a-SiO2 (4.1 OH/nm²), C atom (in C2H4O; bonded to 3 H and C) of reacted MeCHO (inserted into a surface Si-O bond), coverage 0.69 per nm² by PBEsol ΔSCF on r2SCAN+rVV10 geometries (remark: not checked against measurements; one small patch, and a learned potential made the glass; the surface is metastable, as it has a lower form; other products may be lower) => core-level C 1s binding-energy shift (relative to C bonded to 3 H and C in gaseous MeCHO) -1.05 eV